r²SCAN+rVV10 run on Bi2ZrLa3Sb3 in P63/mcm finished: spin polarisation of the current, negative for the minority spin = 0.0 %, root-mean-square Fermi velocity = 5.02 10⁵ m/s, lowest plasma frequency of any direction = 1.49 eV, resistivity times mean free path = 38.2 10⁻¹⁶ Ω m², resistivity times mean free path, along the best axis = 19.2 10⁻¹⁶ Ω m², resistivity times mean free path, along the worst axis = 75.7 10⁻¹⁶ Ω m²
r²SCAN+rVV10 run on Pb2KSbTe4 in R3m finished: net moment = 0.00 μB per atom
r²SCAN+rVV10 run on BaGe2Cl6 in P-3 finished: volume = 28.7 Å³ per atom
r²SCAN+rVV10 run on Ti2LiN3 in Cmcm finished: energy of formation = -1.61 eV per atom